SrCaCu₂O₄ (space group Amm2); DFT-r2SCAN; r2SCAN plasma frequency spread Δω_p (max − min): 5.35 eV